First-principles data

With HSE06, we obtain for an O vacancy with added F near the interface of orthorhombic Hf0.5Zr0.5O2(100) on amorphous SiO2 (1.8 Å into the orthorhombic Hf0.5Zr0.5O2 from interface 2) (remark: one site in one model; not checked against measurements) a binding energy (positive if bound) relative to a free F atom (charge +1 before and after) of 6.75 eV, a binding energy (positive if bound) relative to a free F atom (Fermi level at the VBM of orthorhombic Hf0.5Zr0.5O2) of 2.96 eV, a binding energy (positive if bound) relative to a free F atom (Fermi level at mid-gap of orthorhombic Hf0.5Zr0.5O2) of 5.74 eV and a binding energy (positive if bound) relative to a free F atom (Fermi level at the CBM of orthorhombic Hf0.5Zr0.5O2) of 4.01 eV.
With HISS, we obtain for the oxygen-vacancy–fluorine complex near the interface of m-HfO₂(001) grown on a-SiO₂ (z = 6.2 Å into amorphous SiO₂, with z = 0 at interface 1) (remark: one site in one model; not checked against measurements) a binding energy (positive if bound) relative to a free F atom (charge +1 before and after) of 7.00 eV, a binding energy (positive if bound) relative to a free F atom (charge 0 before and after) of 3.45 eV and a binding energy (positive if bound) relative to a free F atom (Fermi level at the CBM of monoclinic HfO2) of 4.91 eV.